1. hydroxylated m-HfO2(-111) with terminal and bridging OH coverages of 2.3 and 2.3 nm⁻², C atom (bonded to 3 H and Si; one of 3 alike) of intact adsorbed SiMe3F, coverage = 0.76/nm2: r2SCAN ΔSCF on r2SCAN+rVV10 geometries (remark: its lab check passed, but had no case like this; at best metastable, as a reacted form is lower) BE(C 1s) relative to E_vac of the surface prior to adsorption (single-line experimental calibration) 290.04 eV
2. HCOO adsorbed on Ru(0001) precovered with 1.3 dmbd per nm², 1.59 nm² cell, dmbd: 2,3-dimethylbutadiene: rev-vdW-DF2 minimum bond length from adsorbed-species oxygen to surface ruthenium 2.13 Å, longest O-C bond length in the adsorbate 1.27 Å, d(C–H) in the adsorbate 1.11 Å
3. [Hg(NO3)2(H2O)4](aq), octahedral, singlet, ligand bound by 2 O; ligand, in any protonation state: nitrate: B3LYP-D4/C-PCM with 12 explicit outer waters Hg–O(ligand) distance (mean) 2.686 Å, average Hg–OH₂ bond length 2.353 Å, number of solute–H···OH₂ hydrogen bonds to the outer waters 8, H-bond count with outer waters (solute as acceptor) 7
4. an N vacancy near the interface of Si3N4 on the polar faces of Al0.25Ga0.75N, 5.0 Å into the amorphous Si3N4 from interface 1, the metal face, (0001), of Al0.25Ga0.75N against Si3N4, at a site bonded to 3 Si: HISS (remark: one site in one model; includes a wider rearrangement of the stack; the carrier is trapped on other atoms nearby; its rebonding leaves an atom further out short of a bond; the same calculation in HSE06 missed its lab check) effective Hubbard correlation energy U of the defect at charge +2 -0.25 eV
5. the first intermediate in the aqueous cleavage of the Si-N bond of Si(NHSiH3)2(OH)-NHSiH3 (a cluster model of silicon nitride) by HO2⁻ (keeping its O-O bond), 3 further explicit waters, etchant at 1 mol/L, associative path; at this point: adduct: B3LYP-D4/C-PCM interatomic distance r(Si-N) for the bond to the departing group 1.774 Å
6. β-Si3N4(0001) surface with 6.0 NH2 and 6.0 NH groups per nm², etch step (*N)2(*NH)SiF + HF(g) → (*N)2SiF2···*NH2 (HF adding across the Si-N back bond (to *NH), with a neighbouring group of the surface as the proton's relay), surface area of 1.50 nm² per cell: transition-state theory on ωB97M-V//r2SCAN+rVV10 (remark: r2SCAN+rVV10 missed its lab check on barriers; a higher saddle may lie on the way; other bonds change too) log10(rate/s⁻¹) per free site, from the gas at 1 Torr and 250 °C -5.9, log10(rate/s⁻¹) per free site, from the gas at 1 Torr and 600 °C -2.8, log10 of the rate coefficient in s⁻¹ for crossing the activation barrier from the adsorbed state, 25 °C -12.2, log10 of the rate coefficient in s⁻¹ for crossing the activation barrier from the adsorbed state, 250 °C -1.9, log10 of the rate coefficient in s⁻¹ for crossing the activation barrier from the adsorbed state, 600 °C 3.6
7. CH3C(CH3)N on Al-terminated NiAl(100): optB88-vdW//rev-vdW-DF2 (remark: the same calculation in rev-vdW-DF2 missed its lab check) formation energy w.r.t. CH4(g) + NH3(g) + H2(g) 0.87 eV
8. otherwise hydrogen-terminated Ge(110) surface, gain peak (mostly the antisymmetric stretch of H bonded to B and Ge) in the infrared difference spectrum (after less before, reacting groups only, field normal to the surface, 20 cm-1 line width) of the step B2H6(g) → BH3* + BH3(g) (at two bonded surface atoms (bare Ge and bare Ge)), in-plane cell area of 1.4 nm²: r2SCAN+rVV10 (remark: not checked against measurements; the product may have lower forms) ΔIIR gained per cell (equal-height single line) 26 km/mol
9. bare Cu(111), O atom (bonded to O, and to 2 Cu of the surface) of intact adsorbed HO2, coverage 1.14 per nm²: r2SCAN ΔSCF on r2SCAN+rVV10 geometries (remark: not checked against measurements; at best metastable, as a reacted form is lower) O 1s BE shift from O with 2 bonded H neighbors in H2O vapor (WF of the adsorbate-free surface added) -4.32 eV, O 1s binding-energy shift excluding final-state relaxation, with the pre-adsorption surface work function added (reference: O bonded to 2 H in gas-phase H2O) 1.86 eV, final-state (FS) term of the O 1s CLS (ref. O bound to 2 H in H2O gas, adsorbate-free surface WF added) -6.18 eV
10. O vacancy plus added H and F near the interface between amorphous Al2O3 and the amorphous SiO2 beneath it, 1.2 Å into the a-Al2O3 from interface 1: HSE06 (remark: one site in one model) net spin magnetic moment in charge state +2 0.00 μ_B
11. intermediate of the gas-phase ligand exchange MgCp2 + AlCl3 → MgCpCl + AlCpCl2, singlet spin state, old bonds retained alongside the new: r2SCAN-D4//ωB97X-D3(BJ) (remark: not checked against measurements) H − H(separated reactants) at 298 K -116.8 kJ mol⁻¹
12. non-polar orthorhombic (Pbcn) HfO2 with Al on 12.5% of the cation sites and Mo on 6.25% of the cation sites, stress-free, one quasi-random Hf26Al4Mo2O64 cell: r2SCAN+rVV10 V per cation 35.02 Å³
13. aluminum nitride (AlN) (space group P6_3mc), S on N's site at the perfect basal screw dislocation, Burgers vector 1/3⟨11-20⟩, line along ⟨11-20⟩, core structure: shuffle set, in the middle of a six-membered ring, one defect per 12.4 Å of line: r2SCAN dNN(S), bulk, q = +1 2.21 Å, Lowdin charge of S, bulk defect in charge state +1 -0.24 e
14. SiH3Cl* scission to SiH3* + Cl* on Si-terminated RhSi (011) (MnP structure type, axis convention b < a < c) precovered by 10.1 F nm⁻², in-plane cell area 1.58 nm²: RPBE//rev-vdW-DF2 (remark: the layer has a lower arrangement that the search missed; the barrier may be too high, as the path starts above the reactants' lowest state; the surface itself rearranges; counts from the reactant's rearranged layer; the top may be too high, as its layer is in a higher form than the reactant's; may include a further rebuilding of the surface; a lower path, on which other bonds change too, may exist; DFT didn't follow the whole path; it binds differently on the clean surface; the clean surface's value is doubtful) transition-state destabilisation relative to the clean surface, both energies referenced to the gas (positive = less stable) 4.01 eV
15. zinc-blende GaAs, gallium-on-arsenic antisite defect neighboring a vacant arsenic site, charge 0, spin 1/2, about C1 symmetry, nucleus: Ga with 1 Ga at 2.41 Å and 3 As at 2.45 to 2.50 Å, 2.41 Å from the atom with the most spin: r2SCAN on HSE06 geometries N↑ − N↓ in the atom's Voronoi cell 0.019 electrons
16. α-cristobalite SiO2(101) with 4.9 OCH3 per nm², etch step (*O)3Si(OCH3) + HF(g) + HF(g) → (*O)3SiF + CH3OH(g) + HF(g) (HF replacing OCH3, with a second HF as the proton's relay), 1.63 nm² cell: r2SCAN+rVV10 vacuum-aligned HOMO level of the starting slab -6.72 eV, LUMO level of the slab before the etch step (E_vac = 0) -0.48 eV, highest occupied eigenvalue of the reacted slab, referenced to the vacuum level, with no gas-phase products present -6.81 eV, vacuum-aligned lowest unoccupied level of the product slab, free of gaseous products -0.60 eV